Compound & Symmetry & Functional & Result \\
\hline
LiCaBi & Pnma & r2SCAN & net moment 0.00 μB/atom \\
HfZr$_{2}$N$_{4}$ & I$\bar{4}$2d & HSE06 & theoretical band gap 1.64 eV \\